First-principles data

Compound & Symmetry & System & Theory & Remark & Substitution energy [eV] \\
\hline
delafossite LaCuO2 & R-3m & Na substituting for Cu, 1 in 8 & r²SCAN & - & -1.12 \\
Hf3TiS8 & P2 & Bi substituting for Hf (site 2 of 3), 1 in 6 & MS0 & doubtful: it includes the strain energy of another functional's geometry & 4.98 \\
Ba2LaTaO6 & R-3 & cadmium substituting for lanthanum, sublattice concentration 1/4 & PET-OMat-S (machine-learned potential) & - & 6.14 \\
ScAg2Sb & P4/mmm & hafnium substituting for scandium, sublattice concentration 1/8 & r2SCAN-L & doubtful: it includes the strain energy of another functional's geometry & 1.04 \\